Computed values

When C4 F12 Na13 in P4/mmm, tetragonal is calculated with r2SCAN with independent particles and HSE06's gap, the α(589 nm) is 0.00 per μm.
When O13 Rb2 W3 Y2 in C2/c, monoclinic (gap: HSE06, wavelength: 589, thickness: 500) is calculated with r2SCAN with independent particles and HSE06's gap, the α(589 nm) is 0.00 per μm.